Compound, Space group, Theory, Result
Hf2Zr2C3, C2/m, r2SCAN, states at the Fermi level 0.30 per eV per atom
Ag₂SnSe₃, Fdd2, r²SCAN+rVV10, "band centre from the valence band top (filled shells, Se 4p) -2.97 eV"
Hf₆FeBi₂, P-62m, r2SCAN, states at the Fermi level per eV per atom of its element (Hf 5d) 0.64; states at the Fermi level per eV per atom of its element (Fe 3d) 0.95; states at the Fermi level per eV per atom of its element (Bi 6s) 0.004; states at the Fermi level per eV per atom of its element (Bi 6p) 0.051
Cu₃P₈S₆Cl₃, Pnma, r2SCAN, volume 24 Å³/atom
YZrBi, P4/nmm, r²SCAN+rVV10, mean interband ε2 from 800 to 2500 nm 21
MgNi3Ga2, P63/mmc, r2SCAN, reflectance (450 nm) 46 %; reflectance (550 nm) 52 %; reflectance (633 nm) 62 %; reflectance (650 nm) 64 %
Ba₆As₂PN, P2₁/c, r²SCAN+rVV10, calculated least direct gap 0.82 eV
Ti₁₀Ge₃As₃, P-62m, r2SCAN, quadrupole coupling size (As) 51.1 MHz; highest NQR line (As) 28.1 MHz